Computed values

We ran one-shot HSE06 on r2SCAN+rVV10 orbitals and geometries on a freestanding HfO2 membrane with (001) faces and 6 cation layers, derived from the polar oIII polymorph (Pca2_1) (polar axis c, 1×2 cell, with 2 × (OH⁻ added on the positive face and H⁺ added on the negative face), doped with 1 Ce for Hf per 52 Å² cell, dopants in the outermost cation layer at the polarization's positive face) (remark: not checked against measurements) and found that its solution energy (taking up fluorite CeO2 and giving off monoclinic HfO2) is -0.329 eV per Ce.